First-principles data

Q: What does DFT-LDA give for a two-dimensional (2D) nanosheet of rhombohedral MoS₂ (2 ML)?
A: The calculated direct band gap is 1.694 eV.